When the reaction MoOF4 → MoOF3* + F* at a full inhibitor layer of aniline (bound by aniline → C6H6N* + ½ H2; 2.6 per nm²) on bare Mo(110) (1.54 nm² cell) is calculated with r2SCAN+rVV10 (remark: not checked against measurements; the inhibitors move aside, over an unknown barrier), the reaction energy from the separated reactants to the adsorbed products is -1.64 eV.

When the reaction WF6 → WF5* + F* on bare Ru(0001) (1.01 nm² cell) is calculated with optB88-vdW//r2SCAN+rVV10 (remark: not checked against measurements), the energy change from isolated reactants to adsorbed products, surface annealed is -1.00 eV.